Computed values

[DFT-r2SCAN] amorphous InGaZnO4 generated with a cooling rate of 270 K/ps, Zn atom (with a share of the trapped electrons; neighbours O at 1.91 and 1.93 Å; nearest metal In at 2.61 Å; 1.48 Å from the defect) at an O vacancy holding one H (charge -1; as H on metal; the missing O was bonded to 2 In and 1 Ga; nearest metals Zn at 1.5 Å, In at 1.9 Å, Zn at 2.1 Å, Zn at 2.6 Å and Ga at 3.0 Å) (remark: such values missed their lab check; a learned potential made the glass; metals trap two of the electrons, and in HSE06 such forms are almost never as stable as charge +1; includes a lasting rearrangement of the glass): nuclear quadrupole coupling constant C_Q of ⁶⁷Zn = 43.3 MHz, asymmetry parameter of the nuclear quadrupole interaction = 0.25
[ωB97M-V//r²SCAN+rVV10] amorphous SiO2 with 4.1 OH per nm², reaction CH3O3S* + H* → MeSO3H at a full inhibitor layer of methanesulfonic acid (bound by MeSO3H + OH* → CH3SO3* + H2O; 3.4 per nm²), 1.45 nm² cell (remark: r2SCAN+rVV10 missed its lab check on layers' densities and losses; one patch of a glass that a learned potential made; the products lie above the transition state; the slab has a lower form): barrier height = 1.16 eV